DFT results

With PBEsol on HSE06 geometries, we obtain for the H–Si complex (H_i–Si_Hf) in HfZrO4 (Pc, monoclinic) (polar orthorhombic phase, Hf and Zr in alternate (001) planes, charge 0, spin 1/2, about C1 symmetry, nucleus: Zr with 7 O at 2.09 to 2.31 Å, 3.3 Å from the atom with the most spin) (remark: this charge is never the stable one) an e²qQ/h (⁹¹Zr) of 18.5 MHz and a spin-up minus spin-down electron count in the atom's Voronoi cell of 0.007 electrons.
Calculations on an O atom (neighbours In at 2.05 Å (which has 6 O), In at 2.12 Å (6 O), In at 2.15 Å (6 O), In at 2.53 Å (6 O)) in amorphous InGaZnO_x (In/Ga/Zn molar ratio 3/1/1) (sample 7, generated by quenching, no defect introduced, smeared by 1 eV, energy axis anchored to the peak position measured for ZnO) with r2SCAN with half a core hole (remark: not checked against measurements; a learned potential made the glass) yield an O K-edge absorption cross section at the 1st of 2 peaks of 1.19 Mb and an O K-edge XAS peak cross-section (peak 2 of 2) of 1.02 Mb.
Calculations on cubic SrTiO3 (Pm-3m) with Cl at 1.23% of the O positions and a dopant density of 6.2 × 10²⁰ /cm³ (periodically repeated neutral dopants, lattice constants fixed at the undoped r2SCAN values, no SOC) with DFT (r2SCAN) (remark: the same calculation in HSE06 missed its lab check; forms that distort the whole host were lower) yield a calculated change in the gap between the host-like VBM and CBM on doping of 0.062 eV.
Calculations on an O atom (neighbours Ga at 1.87 Å (which has 4 O), Ga at 1.90 Å (5 O), Ga at 1.96 Å (4 O); 2.37 Å from the defect) at interstitial H (charge -1; as H on metal; nearest metals Ga at 1.7 Å, Ga at 1.9 Å, Ga at 2.8 Å, Ga at 3.2 Å and Ga at 3.3 Å) in amorphous Ga2O3 with DFT (r2SCAN) (remark: such values missed their lab check; a learned potential made the glass; usually not the lowest form at this charge) yield a ¹⁷O quadrupolar coupling constant C_Q of 4.30 MHz and an electric field gradient asymmetry parameter of 0.47.
With r2SCAN ΔSCF, we obtain for an O atom (of a hydroxyl; neighbours Ga at 1.92 Å (which has 4 O), Zn at 2.04 Å (4 O), Zn at 2.43 Å (5 O); H at 0.992 Å; 0.99 Å from the defect) at interstitial H (charge -1; as a hydroxyl; nearest metals Zn at 2.3 Å, Ga at 2.4 Å, Ga at 2.5 Å, Ga at 2.7 Å and Ga at 2.8 Å) in amorphous Ga-Zn oxide (Ga:Zn = 2:1) (remark: a learned potential made the glass; metals trap two of the electrons; includes a lasting rearrangement of the glass; without the cell's charged background, about 0.2 eV higher per unit of positive charge) a ΔBE(O 1s) relative to the O mean in the defect-free film of 1.15 eV.
With rev-vdW-DF2, we obtain for CH2 adsorbed on Rh(111) precovered with 9.9 CO per nm² (1.01 nm² cell) a q_Bader(ads) of -0.09 e, an adsorption-induced work function change of -0.24 eV and a maximum harmonic vibrational wavenumber of the adsorbate of 2982 cm-1.
With r2SCAN ΔSCF on HSE06 geometries, we obtain for an O atom (bonded to 2 Si at 1.62 to 1.63 Å with an angle of 137°; 3.5 Å from the defect's centre; 3.0 Å into the amorphous SiO2 from the interface) at a Si dangling bond (backed by three Si, a centre of the Pb family) with added NH2 (charge 0; 0.1 Å into the amorphous SiO2 from the interface) in a stack of Si(001)–SiO2 interface model 3 (remark: atoms' shifts narrowly missed their lab check; one small model of the interface) an O 1s core-level shift with respect to the mean binding energy in the interior of a-SiO2 without the defect of -0.09 eV.
Calculations on the gas-phase protolysis MgCp2 + N2H4 → Mg(NH2NH)Cp + CpH with ωB97X-D3(BJ) yield a ΔS of reaction at 1 bar and 298 K of 39.9 J/(mol K) and a zero-point energy correction to the reaction enthalpy of -5.1 kJ/mol.
With BEEF-vdW on rev-vdW-DF2 geometries, we obtain for an ordered monolayer of the alcohol C12H26O (R-OH → RO* + H*, R = dodecyl, H* on a surface anion) on bare wurtzite ZnO(10-10) (4.47 molecules per nm², 3 per cell) (remark: not checked against measurements; protons moved, so the layer isn't quite the equation's product) a ΔE_rxn per molecule (vs uncoated surface + gas, negative if favourable) of -1.83 eV.
With transition-state theory with Eckart tunneling on ωB97M-V//ωB97X-D3(BJ), we obtain for the vapor-phase conversion of TaBr5 to Ta((CH3)3CNH)Br4 by protonolysis with (CH3)3CNH2 (byproduct HBr) (remark: this method missed its lab check on rates) a log10 of the bimolecular rate constant in cm³/(molecule·s) at 100 °C (high-pressure limit) of -20.0, a log10 of the bimolecular rate constant in cm³/(molecule·s) at 200 °C (high-pressure limit) of -19.1, a log10 of the bimolecular rate constant in cm³/(molecule·s) at 300 °C (high-pressure limit) of -18.4 and a log10 of the bimolecular rate constant in cm³/(molecule·s) at 400 °C (high-pressure limit) of -18.0.
With ωB97X-D3(BJ), we obtain for the transition state of the gas-phase protolysis YCp3 + HI → YCp2I + CpH (singlet path) a forming H–C bond length of 1.68 Å and a forming-bond H-C Mayer BO of 0.19.
With DFT (r2SCAN), we obtain for the vacancy–Li complex (VN–LiAl) in wurtzite AlN (charge state +1) an average partial charge from Bader analysis of 2 aluminum atoms 3.5 Å away from the defect center of 2.40 e, an average partial charge from Bader analysis of 2 aluminum atoms 3.8 Å away from the defect center of 2.40 e, a q_Bader(N) for one atom 4.0 Å from the defect center of -2.40 e, a q_Bader(N) for one atom 4.1 Å from the defect center of -2.40 e and a q_Bader(N) for one atom 5.3 Å from the defect center of -2.43 e.
With HSE06 on r2SCAN geometries, we obtain for an O atom (bonded to 1 Ga and 3 Zn; 3.87 Å from the defect) at an O vacancy (charge +2; the missing O was bonded to 4 Zn; nearest metals Zn at 1.9 Å, Zn at 2.0 Å, Zn at 2.3 Å, Zn at 2.4 Å and Ga at 2.9 Å) in amorphous Ga-Zn-O with Ga:Zn = 1:5 (remark: such values missed their lab check; a learned potential made the glass) a ¹⁷O quadrupolar coupling constant C_Q of 3.34 MHz.
With PBEsol on r2SCAN geometries, we obtain for one impact of a neutral 50 eV Ar atom on α-cristobalite SiO2(101) with 4.9 single silanols per nm² (incident along the normal, on a line that passes 0.60 Å from H 0.1 Å above the top and 1.31 Å from O 0.3 Å below the top, slab at 0 K) (remark: not checked against measurements; a longer run might end differently; the slab is thin for this impact; one trajectory, not a mean) a lasting ΔE: relaxed slab with Ar and whatever it lost, at rest, minus pristine slab and free Ar of 6.25 eV.
Calculations on a Be interstitial (Be_i) in TaB2 (P6/mmm, hexagonal) with PBEsol on r2SCAN geometries (remark: not checked against measurements; it pushes an atom of B off its site) yield a heat of solution of Be from bulk beryllium of 4.98 eV.
Calculations on an O atom (bonded to 3 In at 2.05 to 2.21 Å) in amorphous In-Zn-O with In:Zn = 1:1 (defect-free, melt-quenched sample 7) with HSE06 on r2SCAN geometries (remark: such values missed their lab check; a learned potential made the glass) yield a ¹⁷O quadrupolar coupling constant C_Q of 5.41 MHz.